DFT results

Formula & Space group & Method & Result \\
\hline
Y$_2$Cu$_2$Sb & P4/mbm & r²SCAN & unscreened plasma energy of free electrons 3.01 eV; least unscreened plasma energy over polarisations 2.59 eV; lowest plasmon 14.40 eV; sunlight absorbed by an opaque piece 45 %; daylight through a 10 nm film 23 %; width of hyperbolic range 0.00 eV \\
Zr$_3$IrAu$_2$Zn$_3$ & P-62m & r²SCAN & unscreened plasma energy of free electrons 3.11 eV; least unscreened plasma energy over polarisations 2.34 eV; lowest plasmon 13.91 eV; sunlight absorbed by an opaque piece 46 %; daylight through a 10 nm film 21 %; width of hyperbolic range 0.00 eV \\
Al$_{2}$In$_{2}$RhSr & Pmma, orthorhombic & r²SCAN & unscreened plasma energy of free electrons 3.65 eV; least unscreened plasma energy over polarisations 3.01 eV; lowest plasmon 13.10 eV; sunlight absorbed by an opaque piece 45 %; daylight through a 10 nm film 14 %; width of hyperbolic range 0.00 eV \\
CoIrAl$_2$ & P4/mmm & r²SCAN & unscreened plasma energy of free electrons 4.30 eV; least unscreened plasma energy over polarisations 3.66 eV; lowest plasmon 22.41 eV; sunlight absorbed by an opaque piece 48 %; daylight through a 10 nm film 33 %; width of hyperbolic range 0.00 eV \\
Y$_2$InSe & R-3m & r2SCAN+rVV10 & unscreened plasma energy of free electrons 3.69 eV; least unscreened plasma energy over polarisations 3.48 eV; lowest plasmon 12.80 eV; plasmonic quality −ε1/ε2 at 633 nm 0.22; sunlight absorbed by an opaque piece 49 %; daylight through a 10 nm film 37 % \\
La2Pt4AgSi3 & P-4m2 & r²SCAN & unscreened plasma energy of free electrons 4.28 eV; least unscreened plasma energy over polarisations 2.92 eV; lowest plasmon 14.79 eV; plasmonic quality −ε1/ε2 at 633 nm 0.05; sunlight absorbed by an opaque piece 44 %; daylight through a 10 nm film 34 % \\
Pd2AgAu & R3m & r²SCAN & unscreened plasma energy of free electrons 5.55 eV; least unscreened plasma energy over polarisations 4.77 eV; plasmonic quality −ε1/ε2 at 633 nm 0.78; sunlight absorbed by an opaque piece 30 %; daylight through a 10 nm film 29 %; width of hyperbolic range 0.00 eV \\
BaAu$_{10}$In$_2$ & Fmmm & r²SCAN & unscreened plasma energy of free electrons 4.48 eV; least unscreened plasma energy over polarisations 3.80 eV; plasmonic quality −ε1/ε2 at 633 nm 0.85; sunlight absorbed by an opaque piece 29 %; daylight through a 10 nm film 28 %; width of hyperbolic range 0.00 eV \\
Zr$_2$Ir$_2$Ga & Immm & r²SCAN & unscreened plasma energy of free electrons 4.38 eV; least unscreened plasma energy over polarisations 3.34 eV; lowest plasmon 14.07 eV; plasmonic quality −ε1/ε2 at 633 nm 0.04; sunlight absorbed by an opaque piece 44 %; daylight through a 10 nm film 36 % \\
Ti$_3$RhC & Cmcm & r²SCAN & unscreened plasma energy of free electrons 2.77 eV; least unscreened plasma energy over polarisations 2.40 eV; lowest plasmon 11.34 eV; plasmonic quality −ε1/ε2 at 633 nm 0.03; sunlight absorbed by an opaque piece 43 %; daylight through a 10 nm film 24 % \\
YPd$_8$Cu$_4$ & I4/mmm & r²SCAN & unscreened plasma energy of free electrons 3.94 eV; least unscreened plasma energy over polarisations 3.77 eV; lowest plasmon 7.80 eV; plasmonic quality −ε1/ε2 at 633 nm 0.15; sunlight absorbed by an opaque piece 39 %; daylight through a 10 nm film 23 % \\
NbPd$_5$Al & P4/mmm & r²SCAN & unscreened plasma energy of free electrons 3.09 eV; least unscreened plasma energy over polarisations 1.64 eV; lowest plasmon 9.48 eV; sunlight absorbed by an opaque piece 41 %; daylight through a 10 nm film 9 %; width of hyperbolic range 0.00 eV \\
BaRh2Sn2 & P4/nmm & r²SCAN & unscreened plasma energy of free electrons 3.41 eV; least unscreened plasma energy over polarisations 1.80 eV; lowest plasmon 11.50 eV; plasmonic quality −ε1/ε2 at 633 nm 0.20; sunlight absorbed by an opaque piece 40 %; daylight through a 10 nm film 33 % \\
Ca$_4$RhSn$_8$ & Pmm2 & r²SCAN & unscreened plasma energy of free electrons 3.72 eV; least unscreened plasma energy over polarisations 2.12 eV; lowest plasmon 12.84 eV; plasmonic quality −ε1/ε2 at 633 nm 0.90; sunlight absorbed by an opaque piece 32 %; daylight through a 10 nm film 32 % \\
Y$_3$IrAl$_3$SnGe & P-6 & r²SCAN & unscreened plasma energy of free electrons 2.88 eV; least unscreened plasma energy over polarisations 2.72 eV; lowest plasmon 15.13 eV; sunlight absorbed by an opaque piece 53 %; daylight through a 10 nm film 21 %; width of hyperbolic range 0.00 eV \\
ScPd6Ga2 & C2/m & r²SCAN & unscreened plasma energy of free electrons 4.85 eV; least unscreened plasma energy over polarisations 4.17 eV; plasmonic quality −ε1/ε2 at 633 nm 0.14; sunlight absorbed by an opaque piece 39 %; daylight through a 10 nm film 29 %; width of hyperbolic range 0.00 eV \\
La$_2$MgZn$_4$Al$_3$ & P-4m2 & r²SCAN & unscreened plasma energy of free electrons 4.49 eV; least unscreened plasma energy over polarisations 3.75 eV; lowest plasmon 12.87 eV; plasmonic quality −ε1/ε2 at 633 nm 0.04; sunlight absorbed by an opaque piece 40 %; daylight through a 10 nm film 20 % \\
Ho$_4$IrIn & F-43m & r²SCAN & unscreened plasma energy of free electrons 1.25 eV; lowest plasmon 13.04 eV; sunlight absorbed by an opaque piece 44 %; daylight through a 10 nm film 27 %; mean interband ε2 from 800 to 2500 nm 42 \\
Hf$_2$RhIrGe$_2$ & Pmc2$_1$ & r²SCAN & unscreened plasma energy of free electrons 2.91 eV; least unscreened plasma energy over polarisations 2.59 eV; lowest plasmon 21.21 eV; sunlight absorbed by an opaque piece 50 %; daylight through a 10 nm film 24 %; width of hyperbolic range 0.00 eV \\
Ti2CP & P63/mmc & r²SCAN & unscreened plasma energy of free electrons 4.22 eV; least unscreened plasma energy over polarisations 3.38 eV; lowest plasmon 20.47 eV; sunlight absorbed by an opaque piece 50 %; daylight through a 10 nm film 24 %; width of hyperbolic range 0.00 eV \\
ScPt$_4$Al$_3$ & R-3m & r²SCAN & unscreened plasma energy of free electrons 5.43 eV; least unscreened plasma energy over polarisations 4.71 eV; lowest plasmon 19.73 eV; plasmonic quality −ε1/ε2 at 633 nm 0.64; sunlight absorbed by an opaque piece 35 %; daylight through a 10 nm film 29 % \\
Au$_6$Zn$_2$In & C2/m & r²SCAN & unscreened plasma energy of free electrons 7.13 eV; least unscreened plasma energy over polarisations 6.27 eV; plasmonic quality −ε1/ε2 at 633 nm 1.0; sunlight absorbed by an opaque piece 23 %; daylight through a 10 nm film 26 %; width of hyperbolic range 0.00 eV \\
Sm$_4$MgRh & F-43m & r²SCAN & unscreened plasma energy of free electrons 1.59 eV; lowest plasmon 11.91 eV; plasmonic quality −ε1/ε2 at 633 nm 0.02; sunlight absorbed by an opaque piece 40 %; daylight through a 10 nm film 22 %; mean interband ε2 from 800 to 2500 nm 46 \\
Y$_2$NiPt & Pmc2$_1$ & r²SCAN & unscreened plasma energy of free electrons 3.60 eV; least unscreened plasma energy over polarisations 2.76 eV; lowest plasmon 12.37 eV; plasmonic quality −ε1/ε2 at 633 nm 0.09; sunlight absorbed by an opaque piece 42 %; daylight through a 10 nm film 26 % \\